At the HLE16 level, a (010) slab of Ga2AlAs3 (space group Cc, monoclinic) (6.9 Å thick layer) shows an EA of 4.57 eV.
According to r2SCAN+rVV10, antimony replacing indium in CsCl-type PdIn (1-in-16 replacement) has an electronic DOS in a window of about ±0.4 eV centered on the Fermi energy of 0.307 states/eV per atom.
According to HSE, sulfur replacing oxygen in KPtO6I (space group P312, trigonal) (1-in-18 replacement) has a calculated largest energy gap near the Fermi level of 3.094 eV and a calculated E_LUMO − E_HOMO of 3.094 eV.
At the PET-OMat-S+D3(BJ) (machine-learned potential) level, 1T-ZrS2 (space group P-3m1, trigonal) shows a second-order elastic constant C44 of 14.12 GPa and a polycrystalline Poisson's ratio ν (Hill average) of 0.227.
According to HSE, the neutral hafnium vacancy in HfRh4Zn2Ga (space group P4/mmm, tetragonal) (supercell size: 32 atoms) has an electronic DOS in a window of about ±0.4 eV centered on the Fermi energy of 0.289 states/eV per atom.
According to AK13, yttrium replacing molybdenum in scheelite-type SrMoO4 (space group I4_1/a, tetragonal) (Y doping level: 25%) has a calculated largest energy gap near the Fermi level of 1.736 eV and a calculated E_LUMO − E_HOMO of 0.473 eV.
According to GGA-PBEsol, a (0001) slab of Ti3W4 (space group R-3m, rhombohedral) (6.3 Å thick layer) has a work function φ of 4.40 eV.
According to vdW-DF, BaBi2O6 (space group P-31m, trigonal) has a CBM effective mass of 0.43 m₀.
At the GGA-PBEsol level, a thin film exposing the (100) face of MgAgCu2 (thickness ≈ 10 Å, indexed as {110} in the underlying tetragonal cell, Pd substituted for the outermost Ag) (remark: doubtful) shows a work function φ of 4.12 eV.
According to GGA-PBEsol, a (010) slab of Pb4SnS4Se (space group Imm2, orthorhombic) (8.9 Å thick layer) has an EA of 3.66 eV.
At the HSE06+D3(BJ) level, tin replacing phosphorus in PH4I (space group P4/nmm, tetragonal) (1-in-8 replacement) (remark: doubtful: it includes the strain energy of another functional's geometry) shows a substitutional energy of 3.65 eV.
At the AM05 level, germanium replacing aluminum in NiAs-type AlAs (1-in-24 replacement) shows an electronic DOS in a window of about ±0.4 eV centered on the Fermi energy of 0.251 states/eV per atom.
At the sX-LDA level, the (100) surface of CaAl2Te4 (space group I422) (8.0 Å film) shows a calculated lowest direct band-gap energy E_dir of 2.312 eV.
At the optB88-vdW level, bismuth replacing silicon (next to 3 Pt and 6 Zr) in ZrPtSi (space group P31m, trigonal) (1-in-9 replacement) (remark: doubtful: it includes the strain energy of another functional's geometry) shows a substitutional energy of 2.62 eV.
At the r²SCAN level, a (110) slab of ZrNi2Sn (space group Fm-3m, cubic) (11.0 Å thick layer) shows a surface energy γ of 1.59 J m⁻².
At the PBEsol+DMFT level, Co5Al3 (space group Cmmm, orthorhombic) shows a largest screened d-shell local moment in the paramagnetic phase of 1.533 Bohr magnetons, a maximum equal-time d-shell moment of 1.831 Bohr magnetons and a quasiparticle mass renormalisation of 4.237.